When GdNi9Si4 [I4/mcm] is calculated with r2SCAN meta-GGA, the formation energy is -0.58 eV/atom.

We ran r2SCAN meta-GGA on orthorhombic Ca1 In2 S4 [Imma] and found that its formation energy is -1.21 eV/atom.